## sinoite (disilicon dinitride oxide), Fe_{Si} defect, charge -2, spin 2, about C1 symmetry, nucleus: Si with 1 O at 1.56 Å and 3 N at 1.74 to 1.75 Å, 3.13 Å from the atom with the most spin
PBEsol on HSE06 geometries results
Voronoi spin population of the atom: 0.016 electrons

## silicon, Mn_{Si} defect, charge +1, spin 1, about Td symmetry, nucleus: Si with 3 Si at 2.35 Å and 1 Mn at 2.49 Å, 2.49 Å from the atom with the most spin, mean of 4 alike
PBEsol on HSE06 geometries results
remark: may be spin-contaminated
Voronoi spin population of the atom: -0.121 electrons

## alpha-quartz silicon dioxide (P3221, trigonal), N_{O}–H_{i} pair, charge +1, spin 1/2, about C1 symmetry, nucleus: Si with 3 O at 1.58 to 1.59 Å and 1 N at 1.80 Å, 1.8 Å from the atom with the most spin, mean of 2 alike
HSE06 results
Voronoi spin population of the atom: -0.006 electrons
PAW-sphere s spin population of the atom: -0.004 electrons
N_p↑ − N_p↓ in the atom's PAW sphere: -0.008 electrons

## beta-Si3N4 (P63/m), vacancy of N next to interstitial H, charge -1, spin 1/2, on the N site with 3 Si at a mean 1.74 Å, about C1 symmetry, nucleus: Si with 3 N at 1.79 to 1.82 Å, 2.79 Å from the atom with the most spin
DD-PBE0 on HSE06 geometries results
remark: this charge is never the stable one
Voronoi spin population of the atom: 0.133 electrons

## 4H-silicon carbide, O_{C}–V_{Si} pair, 4H polytype, charge -1, spin 1/2, on the hexagonal site of C and the quasi-cubic site of Si, about C1 symmetry, nucleus: Si with 4 C at 1.83 to 1.90 Å, 1.83 Å from the atom with the most spin
r²SCAN on HSE06 geometries results
Voronoi spin population of the atom: 0.006 electrons

## monoclinic hafnia (P21/c, monoclinic), Si_{Hf}–O_{i} pair, charge -1, spin 1/2, about C1 symmetry, nucleus: Hf with 8 O at 2.06 to 2.37 Å, 2.16 Å from the atom with the most spin
r²SCAN on HSE06 geometries results
remark: this charge is never the stable one
Voronoi spin population of the atom: -0.009 electrons

## zinc-blende Si0.5Ge0.5 (F-43m, cubic), C_{Si}–V_{Si} pair, an ordered alloy, charge -1, spin 1/2, about Cs symmetry, nucleus: Ge with 3 Si at 2.41 to 2.44 Å, with the most spin, mean of 2 alike
HSE06 results
remark: the ground state is unsure; may be spin-contaminated
Voronoi spin population of the atom: 0.289 electrons
PAW-sphere s spin population of the atom: 0.045 electrons
N_p↑ − N_p↓ in the atom's PAW sphere: 0.130 electrons

## beta-gallium(III) oxide, W_{Ga} defect, charge +2, spin 1/2, on the Ga site with 6 O at a mean 2.00 Å, about Cs symmetry, nucleus: W with 6 O at 1.91 to 2.07 Å, part of the defect and with the most spin
r²SCAN on HSE06 geometries results
Voronoi spin population of the atom: 0.744 electrons

## alpha-quartz GeO2 (P3121), F on O's site, charge 0, spin 1/2, about C1 symmetry, nucleus: F with 1 Ge at 1.74 Å, part of the defect, 2.49 Å from the atom with the most spin
PBEsol on HSE06 geometries results
remark: this charge is never the stable one
Voronoi spin population of the atom: 0.097 electrons

## zircon-type hafnium orthosilicate, V_{O} defect, charge -3, spin 1/2, about Cs symmetry, nucleus: Hf with 8 O at 2.09 to 2.38 Å, 5.79 Å from the atom with the most spin
DD-PBE0 on HSE06 geometries results
remark: the state is in doubt
Voronoi spin population of the atom: 0.010 electrons

## C-type yttria, N_{O} defect, charge +3, spin 1, about C1 symmetry, nucleus: Y with 6 O at 2.13 to 2.63 Å, 3.39 Å from the atom with the most spin
r²SCAN on HSE06 geometries results
remark: this charge is never the stable one
Voronoi spin population of the atom: 0.005 electrons

## rutile stannic oxide, V_{O} defect, charge +1, spin 1/2, about C2v symmetry, nucleus: Sn with 5 O at 2.01 to 2.06 Å, with the most spin, mean of 2 alike
PBEsol on HSE06 geometries results
Voronoi spin population of the atom: 0.127 electrons